Calculations on a neutral gallium-site vacancy (site 1 of 2) in SrPd2Ga (#166) (48 atoms per supercell) with DFT (r2SCAN) yield a mean outward shift of the defect site's first shell of neighbours of 0.093 Å and a largest shift of a host atom of 0.119 Å.